Calculated properties

Calculations on Ta₂SrBa₃Se₉ (P3̄m1) with vdW-DF (remark: doubtful: the gap is so narrow that the bands may be inverted) yield a hole mass (harmonic mean over directions) of 0.685 m_e. Calculations on HfAlNaO₄ (I4̄) with TM yield a hole mass (harmonic mean over directions) of 3.561 m_e.